DFT results

At the r2SCAN level, an O atom (bonded to 2 In, 1 Ga and 1 Zn; 2.58 Å from the defect) at an O vacancy (charge +2; the missing O was bonded to 2 Ga and 1 Zn; nearest metals Ga at 2.1 Å, Zn at 2.2 Å, Ga at 2.6 Å, Zn at 3.0 Å and In at 3.2 Å) in amorphous InGaZnO4 (remark: not checked against measurements; a learned potential made the glass; without the cell's charged background, about 0.2 eV higher per unit of positive charge; with the core hole its sign may differ) shows an initial-state oxygen 1s core-electron binding energy minus its mean value in the film without defects of 0.47 eV and an initial-state contribution to the O 1s binding energy shift, referenced to the same atom with no defect present of 0.17 eV.